Computed values

Compound & Space group & Theory & Remark & B/G & vl [km s⁻¹] & Shear wave velocity [km s⁻¹] & Average elastic wave velocity vm [km s⁻¹] & Debye temperature θD [K] & Minimum lattice thermal conductivity [W/(m K)] \\
\hline
SrCuGa2Si & Imm2 & r2SCAN & metallic, and in good metals electrons carry most of the heat & 1.51 & 4.94 & 2.93 & 3.24 & 363 & 0.85 \\
rhombohedral NbRuTe & R-3m & r²SCAN+rVV10 & metallic, and in good metals electrons carry most of the heat & 2.02 & 3.49 & 1.91 & 2.13 & 223 & 0.50 \\